Crystal; Symmetry; System; Theory; Remark; Result
Ga2IBr; C2/m; -2.4% biaxial strain in the (001) plane, other dimensions held; r2SCAN+D3(BJ); -; calculated energy band gap 0.79 eV
Zn7Se5Te2; R3m; -; HSE06 hybrid DFT; -; calculated minimum direct band gap 1.510 eV
NiPtFe4; Cmmm; +1.6% (001) biaxial strain, out-of-plane dimension fixed; PBEsol+DMFT; -; "largest screened d-shell local moment in the paramagnetic phase 2.110 μB; maximum equal-time d-shell moment 2.548 μB"
SnZnSi2O6; R-3; -; rev-vdW-DF2; -; hole effective mass (harmonic mean over directions) 0.754 m0
NiCo2Hf3Si3; P3m1; -; DFT-LDA; doubtful: it includes the strain energy of another functional's geometry; formation energy -0.51 eV per atom
AlFe7; I4/mmm; under biaxial strain of +1.2% in the (001) plane; HSE06 hybrid DFT; -; calculated energy band gap 0.00 eV
C6H4N2Se; P21/c; -; PET-OMAD-S+D3(BJ) (machine-learned potential); without LO-TO splitting; highest optical phonon frequency at Γ 3112 cm⁻¹
Hf2Fe7; C2/m; -; PET-OMat-S (machine-learned potential); -; "Hill shear modulus 54.94 GPa; Young's modulus (Voigt–Reuss–Hill average) 146.5 GPa; Hill-averaged Poisson ratio 0.334; v_L (polycrystal) 4.597 km s⁻¹; transverse elastic wave velocity in the polycrystal 2.297 km s⁻¹; elastic Debye temperature θ_D 324.2 K"